First-principles data

| Compound | Symmetry | System | Theory | Remark | Result |
|---|---|---|---|---|---|
| SrBi₆O₄(PO₄)₄ | #2 | - | r²SCAN | - | energy of formation -2.1 eV per atom |
| MgAl₂S₄ | #166 | substitutional Sc on the Mg site, in the growth that favours it most | r2SCAN+rVV10 with HSE06 band edges | - | formation energy with Fermi level in mid gap -0.56 eV |
| 4H-SiC | #186 | Al-F pair (Al_Si–F_C) | HSE06 | shallow levels aren't counted | highest stable charge 2 e; lowest stable charge 0 e |
| SrCu₂S₂ | #62 | (100) facet, S termination above 2 Sr, from the bulk band edges | HSE06 | - | ionization potential 4.2 eV |